Simulation summary

Ru(0001) with no preadsorbed species, band of the antisymmetric deformation of CH3 bonded to N (mixed with the umbrella of CH3 bonded to N; the higher in wavenumber of 2 such; 2 modes per cell) at the reacting site before the step NMe2* → NMe* + CH3* (earlier: NMe2 is adsorbed alone), in-plane cell area of 1.0 nm² by rev-vdW-DF2 (remark: not checked against measurements) → IR intensity per cell from the dynamic dipole normal to the surface 3.1 km/mol
hydroxylated (-111) surface of monoclinic HfO2 with 2.3 terminal OH/nm² and 2.3 bridging OH/nm², band of the Ru-O stretch of OH bonded to Hf and Ru (mixed with the bend of OH bonded to Hf and Ru; one mode per cell) at the reacting site after the step O-H* + Ru(EtCp)(dmpd) → O-Ru(EtCp)* + Hdmpd (dmpd = 2,4-dimethylpentadienyl), in-plane cell area of 1.3 nm² by r2SCAN+rVV10 (remark: not checked against measurements; the product may have lower forms; less sure, as it couples to atoms that were held) → IR intensity per cell from the dynamic dipole normal to the surface 7.4 km/mol
amorphous InGaZnO4 with 6.9 OH/nm², band of the wag of SiH2 bonded to two O (mixed with the antisymmetric Si-O stretch of O bonded to Ga and Si; one mode per cell) at the reacting site after the step O-H* + O-SiH3* → (O)2SiH2* + H2 (earlier: SiH3(NiPr2) binds at O-H and loses NiPr2 as HNiPr2), in-plane cell area of 1.2 nm² by r2SCAN+rVV10 (remark: not checked against measurements; one small patch, and a learned potential made the glass; the product may have lower forms) → IR intensity per cell from the dynamic dipole normal to the surface 0.8 km/mol
α-cristobalite SiO2(101) with 4.9 single silanols per nm², band of the Si-O stretch of OH bonded to Si (mixed with the bend of OH bonded to Si; motion of the slab's own bonds; 5 modes per cell) at the reacting site before the step O-H* + Si(nPr)Cl3 → O-Si(nPr)Cl2* + HCl, 1.6 nm² cell by DFT-PBEsol (remark: not checked against measurements; rough, from few k-points) → IR intensity per cell summed over both in-plane directions 610 km/mol
α-Al2O3(0001) (hydroxylated, bridging OH: 15.3 nm⁻²), band of the O-H stretch of OH bonded to two Al (the lower in wavenumber of 2 such; one mode per cell) at the reacting site before the step O-H* + SiPh(OMe)3 → O-SiPh(OMe)2* + MeOH, in-plane cell area of 1.4 nm² by DFT-PBEsol (remark: not checked against measurements; rough, from few k-points) → IR intensity per cell summed over both in-plane directions 27 km/mol
(0001) surface of β-Si3N4 bearing 6.0 NH2 and 6.0 NH per square nanometer, band of the Si-N stretch of NH2 bonded to Si (mixed with the rock of NH2 bonded to Si; one mode per cell) at the reacting site after the step N-MoCl4* + NH3 → N-MoCl3(NH2)* + HCl (earlier: MoCl5 binds at N-H and loses Cl as HCl; one surface proton had also moved), in-plane cell area of 1.5 nm² by r2SCAN+rVV10 (remark: not checked against measurements; the product may have lower forms) → IR intensity per cell from the dynamic dipole normal to the surface 5.1 km/mol
Mo(110) with no preadsorbed species, band of the C-H stretch of CH3 bonded to three Mo (the higher in wavenumber of 2 such; one mode per cell) at the reacting site after the step Pt(MeCp)Me3 → Pt(MeCp)Me2* + Me*, in-plane cell area of 1.1 nm² by r2SCAN+rVV10 (remark: not checked against measurements; other bonds also changed, which the equation doesn't show; the product may have lower forms) → IR intensity per cell from the dynamic dipole normal to the surface 0.0 km/mol
silicon (001) (clean, 2x1 reconstruction), band of the As-H stretch of AsH2 bonded to Si (the lower in wavenumber of 2 such; one mode per cell) at the reacting site after the step AsH3(g) → AsH2* + H* (at the two atoms of one dimer (bare Si and bare Sn)), in-plane cell area of 2.4 nm² by r2SCAN+rVV10 (remark: not checked against measurements; the product may have lower forms) → IR intensity per cell from the dynamic dipole normal to the surface 0.3 km/mol
H-saturated Ge(100)-2×1 (two H per dimer, one on each Ge), band of the symmetric C-H stretch of CH3 bonded to N (6 modes per cell) at the reacting site after the step Ge-H* + Hf(NMe2)4 → Ge-Hf(NMe2)3* + HNMe2, in-plane cell area of 1.3 nm² by r2SCAN+rVV10 (remark: not checked against measurements; the product may have lower forms) → IR intensity per cell from the dynamic dipole normal to the surface 79 km/mol
Cu(111) with no preadsorbed species, band of the bend of CH bonded to two C and Cu (mixed with the C-C stretch of CH bonded to two C and Cu; the 4th highest in wavenumber of 8 such; 2 modes per cell) at the reacting site after the step RuCp2 → Ru(C5H5)* + C5H5*, in-plane cell area of 0.9 nm² by DFT-PBEsol (remark: not checked against measurements; the product may have lower forms) → IR intensity per cell from the dynamic dipole normal to the surface 0.1 km/mol